Formula  Symmetry  Case  Functional  Result  experiment
BaSn(BO3)2  R-3  -  r²SCAN  atomic volume 12.9 Å3/atom  -
Zn₃Al₂S₆  C2, No. 5  -  r²SCAN  bulk modulus B0 60 GPa  -
(110)-oriented Ti₂TcFe surface  P4/mmm, No. 123  -  r²SCAN  work function Φ 4.54 eV  -
(100)-oriented Ge₂Ta₂O₉ surface  C2/c, No. 15  -  r²SCAN  VBM depth below vacuum 7.44 eV  -
MgRhTl  Cmcm, No. 63  -  r²SCAN  density 8.95 g/cc; energy relative to competing phases 104 meV per atom; cohesive energy Ec 3.28 eV/atom; D(EF) 0.50 per eV per atom  -
Zr3Ta2Ga3C  Cmcm  (021) surface  r²SCAN  surface energy γ 2.07 J/m^2  -
Al2O3  Pbcn  (100) surface  r²SCAN  surface energy γ 1.59 J/m^2  Al2O3 (phase not stated): mean surface energy 0.905 J/m² (face)
(100)-oriented Sc₈SbO₄(AsO₄)₇ surface  I4̄2m, No. 121  -  r²SCAN  surface energy γ 0.96 J/m^2  -